Computed values

DFT-HSE06 predicts that Na substituting for Au in A15 Ta3Au (1/8 substitution) has a near-Fermi-level density of states (DOS, window half-width ≈ 0.4 eV) of 0.864 states/eV per atom.

DFT-HSE06 gives Mg2CdZnS3Te [Pm] a calculated electronic band gap of 2.5 eV.

DFT-HSE06 predicts that O substituting for Se in Cu2ZnSnSe4 [I-42m] (1 in 16) (remark: doubtful: it includes the strain energy of another functional's geometry) has an energy of substitution of -0.1 eV.

PET-OMat-S (machine-learned potential) gives neutral Sb on the Sr site (site 1 of 2) in Sr8BiSb5 [I-4] (28-atom supercell, referenced to the pure elements) an energy of formation of 1.8 eV.